Crystal & Space group & Functional & Mean distance from the Pt site to its 12 nearest neighbours [Å] \\
\hline
monoclinic Pt2CuAl & P2/m & r2SCAN & 2.724 \\